First-principles data

r2SCAN+rVV10 gives a neutral Cr-on-Y antisite (Cr_Y) in CrMnO₆Y₂ (P2₁/c, monoclinic) (40-atom cell) (remark: not the ground state) a net spin magnetic moment per cell of 31 μ_B and a maximum atom-resolved spin moment of 3.441 μ_B.

DFT (PBEsol) gives a Ru-for-Mn substitution (Ru_Mn) in Mn₃Pt (Pm-3m, cubic) (4.17% Ru) (remark: doubtful: the cells may be in different spin or electronic states, so their differences needn't come from the stated change) a net spin magnetic moment per cell of 9.736 μ_B.

r2SCAN meta-GGA gives As substituting for O (site 2 of 3) in MgO (Ibam) (1 in 24) a net spin magnetic moment per cell of 1 μ_B and a maximum atom-resolved spin moment of 0.378 μ_B.

r2SCAN meta-GGA predicts that a H-for-O substitution (H_O) (site 2 of 4) in Ba₄O₁₀Ti₃ (Fmm2, orthorhombic) (1 in 20) (remark: doubtful: the moment doesn't fit the electron count, so bands are partly filled on this k-mesh) has a net spin magnetic moment per cell of 0.625 μ_B and a maximum atom-resolved spin moment of 0.121 μ_B.